Computed values

Q: What does PET-MAD-S 1.6 (machine-learned potential) give for TaMoN(100) surface in No. 129 (7.7 Å thick film)?
A: The surface energy is 3.39 J m-2.

Q: What does PBE give for the (11-20) face of titanium aluminide (TiAl) in No. 187 (7.2 Å thick film)?
A: The surface energy is 1.51 J m-2.